First-principles data

Formula  Symmetry  System  Functional  Remark  Result  expt.
LiOH  P4/nmm, tetragonal  sheet, number of layers: 2  HSE06@PBE  -  theoretical band gap 5.56 eV  -
t-Te  -  (10-11) surface plane, film 8.4 angstroms in thickness  DFT-PBE  -  surface energy 0.46 J/m2  -
tistarite (Ti2O3)  -  (0001) surface plane, film 9.3 angstroms in thickness  CHGNet 0.3.0 (machine-learned potential)  -  surface energy 0.75 J/m2  -
TiMoS2Se2  P3m1  neutral Se vacancy (next to 3 Mo), 24-atom cell, from the pure elements  rev-vdW-DF2  -  formation energy 3.14 eV  -
Al3As2P  Cmc21  -  RPBE  doubtful  electron effective mass 0.32 m_e  -
MgGeO3 ilmenite  -  (10-11) surface plane, film 8.2 angstroms in thickness  DFT-PBEsol  -  electron affinity 3.57 eV  -
MnZn  Pm-3m  neutral Zn-on-Mn antisite, 32-atom cell  DFT-PBEsol  -  density of states within about 0.4 eV of the Fermi level 0.618 states/eV per atom; spin polarisation near the Fermi level -32.46 %; net spin moment of the cell 41.98 μB; largest spin moment on one atom 3.015 μB  -
Nb3MoS8  Cm, monoclinic  sheet, number of layers: 2  PBE+D3(BJ)  -  work function 6.02 eV  -
TiNbGeSi3  C2, monoclinic  (1 0 0) surface plane, film 6.3 angstroms in thickness  DFT (r2SCAN)  doubtful: it includes the strain energy of another functional's geometry  surface energy 1.94 J/m2  -
3C-SiC  F-43m, cubic  (1 1 0) surface plane, H-terminated 15.4 Å slab  GLLB-SC  -  theoretical smallest direct gap 2.978 eV  bulk SiC (cubic, F-43m): smallest direct gap = 6.0 eV (300 K)
Sc2Ge2S5  P-3m1  sheet, 1 layer  DFT (r2SCAN)  -  ionization potential 6.18 eV  -
L12 Ni3Fe  -  (1 1 1) surface plane, film 4.0 angstroms in thickness  DFT-PBEsol  -  surface energy 2.38 J/m2  -
4H-SnS2  P63mc  sheet, 2 layers  r2SCAN+D3(BJ)  -  ionization potential 7.04 eV  SnS2 (P-3m1): ionisation energy = 6.44 eV (single crystal, 300 K, slight surface contamination, possible band bending, XPS)
Al3PAsSb  P3m1, trigonal  neutral interstitial oxygen atom (O_i), 24-atom host supercell  DFT-PBEsol  -  largest shift of a host atom 0.410 Å  -
CdZn3O4  P3m1  P substituting for O (site 3 of 8), 1 in 24  DFT-PBE  -  theoretical gap between filled and empty levels 0.000 eV  -
InGaO3  P63/mmc, hexagonal  -  DFT (r2SCAN)  -  theoretical widest gap near the Fermi level 2.168 eV; theoretical gap between filled and empty levels 2.168 eV  InGaO3 (β-Ga2O3 type, C2/m): band gap = 3.3 eV (approximate)
ordered In0.5Ga0.5S  R3m, rhombohedral  sheet, number of layers: 2  HSE06@PBE  -  theoretical smallest direct gap 2.299 eV  -
In2NP  -  (100) film, ca. 8 Å thick, in the ordered crystal's own setting  DFT-PBEsol  -  electron affinity 4.44 eV  -
ordered Sn0.25Si0.75C  R3m, rhombohedral  (11-20) surface plane, film 4.8 angstroms in thickness  DFT-PBE  -  surface energy 2.27 J/m2  -
NbWMo2S8  P3m1, trigonal  neutral molybdenum vacancy defect (VMo) (site 2 of 2), 36-atom supercell, referenced to the pure elements  rev-vdW-DF2  doubtful: it includes the strain energy of another functional's geometry  formation energy 6.79 eV  -
Sn4Te3S3Se2  -  sheet  DFT-PBE  -  density of states within about 0.4 eV of the Fermi level 0.205 states/eV per atom  -
FeBr3  R-3, rhombohedral  neutral bromine self-interstitial (Br_i), 32-atom host supercell, Br-rich regime  PET-OMat-S (machine-learned potential)  doubtful: it includes the strain energy of another functional's geometry  formation energy 1.24 eV  -
La3Pd3As4  I-43d, cubic  zinc replacing palladium (ZnPd), Zn doping level: 8.33%  DFT (r2SCAN)  -  density of states within about 0.4 eV of the Fermi level 0.684 states/eV per atom  -
CuGaI4  C2/m, monoclinic  sheet, number of layers: 2  PBE+D3(BJ)  -  height between the outermost atoms 10.14 Å; mean spacing of the layers 6.639 Å  -
ZB InP  -  -  GW (G0W0 from PBE)  -  theoretical band gap 1.12 eV  band gap = 1.34 eV (zincblende, 300 K, direct)
GeC  P-6m2, hexagonal  neutral germanium self-interstitial (Ge_i), 36-atom host supercell, Ge-rich regime  DFT-PBE  doubtful: it includes the strain energy of another functional's geometry  formation energy 7.82 eV  -
Bi2InSbTe6  Cm, monoclinic  sheet, number of layers: 2  r2SCAN+D4  doubtful  electron affinity 4.68 eV  -
Mo3Se2S4  -  sheet  hybrid DFT (HSE06)  doubtful: it includes the strain energy of another functional's geometry  energy of mixing from MoSe2 and MoS2 as such sheets -2.164 meV/atom  -
Bi3SbTe6  Cm, monoclinic  sheet, number of layers: 2  hybrid DFT (HSE06)  -  electron affinity 4.34 eV  -
ordered Ga0.4Al0.6Sb  Cm, monoclinic  neutral aluminum-on-gallium antisite defect (AlGa) (site 2 of 2), 30-atom supercell, referenced to the pure elements  PBE+D3(BJ)  doubtful: it includes the strain energy of another functional's geometry  formation energy 0.02 eV  -
PdNiGeSi  Pmn21, orthorhombic  (1 0 0) surface plane, film 10.3 angstroms in thickness  DFT-PBEsol  -  surface energy 1.62 J/m2  -
HfCoPt6  P4/mmm, tetragonal  gold replacing cobalt (AuCo), on 1 of 4 sublattice sites  DFT (r2SCAN)  -  density of states within about 0.4 eV of the Fermi level 0.651 states/eV per atom; spin polarisation near the Fermi level -3.19 %; net spin moment of the cell 3.349 μB; largest spin moment on one atom 2.430 μB  -